When vanadium in an interstitial position in Si (charge +1, spin 2, about D2d symmetry) is calculated with HSE06 (remark: the ground state is unsure), the summed spin population Σρ(Si) is 1.21 electrons and the summed spin population Σρ(V) is 2.79 electrons.